At the DFT (LDA) level, CdAg₂GeTe₃S (P1) (P1 order with 50% unlike pairs) (remark: doubtful: it includes the strain energy of another functional's geometry) shows a formation energy per atom of -0.06 eV per atom.

At the DFT (LDA) level, WNbS₄ (P2/m) shows a formation energy per atom of -0.98 eV per atom.

According to PET-OMAD-S (machine-learned potential), SnZr₄InN₄ (Cm) has a formation energy per atom of -1.07 eV per atom.

According to hybrid DFT (HSE06), NiCo₂Si₂ (R3m) (remark: doubtful: it includes the strain energy of another functional's geometry) has a formation energy per atom of -0.20 eV per atom.

According to BEEF-vdW, U₂PN₂ (I4/mmm) has a formation energy per atom of -1.29 eV per atom.

According to RPA@r²SCAN, Al₄LaCa (F4̄3m) has a formation energy per atom of -0.42 eV per atom.

At the SevenNet-0 (machine-learned potential) level, NbBa₂O₄ (I4/mmm) shows a formation energy per atom of -2.75 eV per atom.

At the MACE-MPA-0 (machine-learned potential) level, Ta3Ti5 (R32) shows a formation energy per atom of 0.10 eV per atom.

At the DFT (LDA) level, SrMnO3 (R-3c) (spins ferromagnetic) (remark: doubtful: it includes the strain energy of another functional's geometry) shows a formation energy per atom of -2.62 eV per atom.

At the AM05 level, MnCu₂Ba₂O₂Se₂ (I4/mmm) (remark: doubtful: it includes the strain energy of another functional's geometry) shows a formation energy per atom of -1.34 eV per atom.

At the mBEEF level, Cd₂Ni₃Pt₃ (Pmmm) (remark: doubtful: it includes the strain energy of another functional's geometry) shows a formation energy per atom of -0.07 eV per atom.

At the RPA@r²SCAN level, Cr3Al (Pm-3n) shows a formation energy per atom of -0.06 eV per atom.

At the r²SCAN-L level, AgCuSc₂Te₄ (Ima2) (remark: doubtful: it includes the strain energy of another functional's geometry) shows a formation energy per atom of -0.85 eV per atom.

According to HSE06+D3(BJ), Sn₂NbTe₃SSe₂ (Cm) has a formation energy per atom of -0.41 eV per atom.

At the DFT (LDA) level, Li₂Ba₂STeF₂ (P4mm) shows a formation energy per atom of -2.54 eV per atom.

At the rev-vdW-DF2 level, InPS (C2/m) shows a formation energy per atom of -0.28 eV per atom.

At the DFT (r2SCAN) level, SrMg2P2O8 (R3m) shows a formation energy per atom of -2.78 eV per atom.

At the TPSS level, ordered Hg₀.₄Cd₀.₆S₀.₆Se₀.₄ (R3m) (remark: doubtful: it includes the strain energy of another functional's geometry) shows a formation energy per atom of -0.40 eV per atom.

According to hybrid DFT (HSE06), NiIrCu6 (P4/mmm) (remark: doubtful: it includes the strain energy of another functional's geometry) has a formation energy per atom of 0.12 eV per atom.

According to hybrid DFT (HSE06), MgGeAs₂ (magnesium germanium arsenide) (P4̄m2) (remark: doubtful: it includes the strain energy of another functional's geometry) has a formation energy per atom of -0.29 eV per atom.

According to MACE-MPA-0 (machine-learned potential), Nb₃Bi₄LiO₁₄ (C2/c) has a formation energy per atom of -2.16 eV per atom.

At the PET-OMat-S (machine-learned potential) level, FeCoAs (F4̄3m) shows a formation energy per atom of 0.01 eV per atom.

At the hybrid DFT (HSE06) level, SnSi₆CGe₆ (Cm) (remark: doubtful: it includes the strain energy of another functional's geometry) shows a formation energy per atom of 0.17 eV per atom.

At the PET-OMat-S (machine-learned potential) level, δ-Al₃Pd₂ shows a formation energy per atom of -0.78 eV per atom.

At the DFT (PBEsol) level, Co₅MoTaW (Cm) shows a formation energy per atom of -0.05 eV per atom.

At the DFT (LDA) level, MgGaScO₄ (R3m) shows a formation energy per atom of -2.95 eV per atom.

At the DFT (r2SCAN) level, CuNi3Au3In3 (P3m1) (remark: doubtful: it includes the strain energy of another functional's geometry) shows a formation energy per atom of -0.09 eV per atom.

According to DFT (PBEsol), FeCsF₆ (R3̄) has a formation energy per atom of -2.17 eV per atom.

At the hybrid DFT (HSE06) level, ordered Sn₂.₅Si₀.₅Pb₂ (Cm) (remark: doubtful: it includes the strain energy of another functional's geometry) shows a formation energy per atom of 0.19 eV per atom.

At the AM05 level, LiYO₂ (P6₃/mmc) shows a formation energy per atom of -2.89 eV per atom.

According to SevenNet-0 (machine-learned potential), EuAgTeF (P4/nmm) has a formation energy per atom of -1.91 eV per atom.

At the rVV10 level, C₂H₈IN (C2/m) shows a formation energy per atom of -0.32 eV per atom.